Calculated properties

| Compound | Space group | System | Functional | 300 K lattice-scattering resistivity in the basal plane [μΩ·cm] | c-axis ρ_e-ph at 300 K [μΩ·cm] | λ_ep | Average distance an electron travels between collisions at 300 K [nm] |
|---|---|---|---|---|---|---|---|
| Lu4SnN2S | P-6m2 | constrained to the Sc4SnN2S lattice | PBEsol | 9.209 | 183.9 | 0.195 | 14.31 |
| SrCu3Si2 | P6/mmm | on the lattice of SrPt3Si2 | r²SCAN | 35.09 | 20.80 | 0.828 | 4.161 |